DFT results

transition-state theory on r2SCAN+rVV10 predicts that the reaction [C3H7O]* + Ru(EtCp)2 → EtCp* + [C3H7O]Ru(EtCp) (Ru(EtCp)2 = bis(ethylcyclopentadienyl)ruthenium) at a full inhibitor layer of isopropanol (bound by iPrOH → C3H7O* + ½ H2; 3.8 per nm²) on bare Ru(0001) (1.57 nm² cell, gas at 10 Pa) (remark: not checked against measurements; from a constrained structure, not a true saddle; the products lie above the transition state; the top may be a constrained point on the way into the layer; with estimated vibrations) has a log10 A (s⁻¹), reaction from the adsorbed state, 250 °C of 12.8 and a log10 of the rate constant from the adsorbed state in s⁻¹ at 250 °C of -4.6.
RPBE ΔSCF on r2SCAN+rVV10 geometries predicts that a Si atom (in C2H6ClSi; bonded to 2 C and Cl, and to Rh of the surface) of reacted SiMe2Cl2 (split into C2H6ClSi (on Rh) and Cl (on Rh)) on adsorbate-free Rh (111) facet (coverage 1.01 × 10¹⁴ cm⁻²) (remark: not checked against measurements; other products may be lower) has a core-level Si 2p3/2 binding-energy shift (relative to Si bonded to 2 C and 2 Cl in gaseous SiMe2Cl2, after adding the adsorbate-free surface's work function) of -2.96 eV.
ωB97M-V/SMD//B3LYP-D4 predicts that Si–Si bond rupture on H₂O attack in aqueous medium (silicon represented by the cluster Si(SiH₃)₂(OH)–SiH₃) (1 further explicit water, in pure water, direct path with no adduct) (remark: this method missed its lab check) has a Gibbs energy of activation at 25 °C taken as the largest increase from the reactants or any preceding minimum of 130.4 kJ/mol and a log10 of the pseudo-first-order Eyring rate constant per bond in s⁻¹ at 25 °C in pure water of -10.1.
ωB97M-V without VV10//ωB97X-D3(BJ) gives gaseous [ZnCl2]2 (name: zinc dichloride dimer) a dipole moment of 0.08 D.
HSE06 (partly with r2SCAN force constants) + T-matrix and Boltzmann transport predicts that the B_C defect in 4H-carborundum (1×10²⁰ neutral defects per cm³ on C k sites of the 4H polytype, 1 unpaired electron each, orientationally averaged) (remark: the same calculation in r2SCAN missed its lab check; leaves out scattering by the defect's spin or reorientation; rough, as its electronic state depends on the k-points; the force constants are rough) has a LTC at 300 K with the defect modelled solely by its mass difference ΔM of 471 W/(m·K) and a phonon thermal conductivity at 300 K with defect-induced force-constant changes but no mass difference of 177 W/(m·K).
r²SCAN predicts that a Zn atom (bonded to 4 O; 2.95 Å from the defect) at an O vacancy (charge +2; the missing O was bonded to 2 In and 2 Zn; nearest metals In at 2.2 Å, In at 2.4 Å, Zn at 2.7 Å, Zn at 2.9 Å and Zn at 3.1 Å) in amorphous InGaZnO4 (cooled at 270 K/ps) (remark: not checked against measurements; a learned potential made the glass; without the cell's charged background, about 0.2 eV higher per unit of positive charge; with the core hole its sign may differ) has an initial-state ΔBE(Zn 1s) vs. the Zn mean in the defect-free film of 0.64 eV and an initial-state Zn 1s core-level binding energy shift relative to the same atom in the defect-free structure of 0.54 eV.
r2SCAN+rVV10//rev-vdW-DF2 gives *Al(CH₃)₂ + *TaCl₅ → *Al(CH₃)₂Cl + *TaCl₄ on Al-terminated Al₃Ta(110) (remark: this method puts whole depositions too far uphill; the program warned about an electronic state) an energy of reaction with all species adsorbed separately of -1.41 eV.
r2SCAN-D4//ωB97X-D3(BJ) predicts that gaseous CrO3 (name: chromium trioxide) (remark: not checked against measurements; the double hybrid and the other functionals disagree) has a vertical ionization energy of 11.65 eV, an EA_v of 3.30 eV, an adiabatic EA of 3.61 eV and a vertical detachment energy (VDE) of the anion of 3.72 eV.
r2SCAN+rVV10//rev-vdW-DF2 predicts that the reaction Al(CH3)3* → Al(CH3)2* + CH3* on Al/Ni-terminated NiAl(110) precovered with 7.5 Cl per nm² (0.94 nm² surface supercell) (remark: the same calculation in rev-vdW-DF2 missed its lab check on clean surfaces' barriers) has a barrier height from the adsorbed reactant to the transition state of 0.48 eV and a transition-state level on the energy profile, with the gas-phase reactant as zero of -0.15 eV.
r2SCAN+rVV10 gives wz-GaN with a cation-site In concentration of 50% (stress-free, Ga₂₄In₂₄N₄₈ SQS supercell, one configuration) a mean Born effective charge of gallium at right angles to the c axis of 2.72 e, an average cc component of the Born effective charge tensor of Ga of 2.85 e, a mean Born effective charge of indium at right angles to the c axis of 2.81 e, an average cc component of the Born effective charge tensor of In of 2.98 e, a mean Born effective charge of nitrogen at right angles to the c axis of -2.77 e and an average cc component of the Born effective charge tensor of N of -2.91 e.
r2SCAN+rVV10 predicts that the reaction Si-O + NH3 → Si-NH2 + H-O of one molecule with one Si-O bond in methylated silica glass (SiCOH) with three Si atoms for every two methyl groups (simulation cell Si₂₇C₁₈O₄₅H₅₄) (one bond chosen as representative, 1.61 Å long, coordination 4 O at the attacked Si and 2 Si at the leaving O, angle at that O 139°) (remark: this method missed its lab check on reaction energies; the glass is a bond-switching model) has an energy change on reaction, starting from the free gas and the gas-free glass (negative when favoured) of 0.70 eV.
rev-vdW-DF2//r2SCAN+rVV10 predicts that CF3COOH adsorbed on amorphous HfO₂ with 6.7 OH/nm² (1.19 nm² surface unit cell) (remark: not checked against measurements; one patch of a glass that a learned potential made) has a molecular ΔE_ads (negative for binding) of -1.00 eV.